Calculated properties

Crystal & Symmetry & Functional & Enthalpy of mixing ΔH_mix from the P-3m1 end members Sn2SeS3 and Hf2SeS3 [meV per atom] \\
\hline
Hf3SnSe2S6 & C2/m & r²SCAN+D3(BJ) & 41.24 \\